With DFT-r2SCAN, we obtain for strontium zinc oxysulfide (Pbca) a mean electron effective mass of 0.30 electron masses. With r²SCAN+U, we obtain for ZnCoF$_{4}$ (C2/c) a mean electron effective mass of 0.53 electron masses. With r²SCAN+rVV10, we obtain for FrCuS (Cmcm) a mean electron effective mass of 0.39 electron masses. With DFT-r2SCAN, we obtain for Sr3B2S6 (C2/m) a mean electron effective mass of 1.10 electron masses. Calculations on HoCdRhO$_{4}$ (Imma) with DFT-r2SCAN yield a mean electron effective mass of 0.49 electron masses. Calculations on Ba2InTe4 (P-1) with r²SCAN+rVV10 yield a mean electron effective mass of 0.61 electron masses. Calculations on C$_{15}$H$_{13}$BrN$_{2}$ (P$\bar{1}$) with r²SCAN+rVV10 yield a mean electron effective mass of 2.60 electron masses. With DFT-r2SCAN, we obtain for KTlCO$_{3}$ (C2/c) a mean electron effective mass of 0.80 electron masses.